DFT results

Q: What does r²SCAN give for In on Ga's site next to Si on Ga's site in β-Ga2O3 (C2/m) (charge +1, at a 6-fold site of Ga and a 4-fold site of Ga, C1 symmetry)?
A: The average Si–O bond length over 4 bonds to the defect Si is 1.648 Å and the net spin magnetic moment is 0 μ_B.

Q: What does PBEsol at r2SCAN's lattice give for the Si-Ti pair (Si_In–Ti_In) in bixbyite In2O3 (Ia-3) (defect charge +2, C1 point symmetry)?
A: The average Si–O bond length over 4 bonds to the defect Si is 1.710 Å.